| crystal | space group | theory | valence-band hole effective mass within the ab plane [mₑ] | hole mass parallel to the c-axis [mₑ] |
|---|---|---|---|---|
| Pd3PtS4 | P42/m | r²SCAN | 7.1 | 0.34 |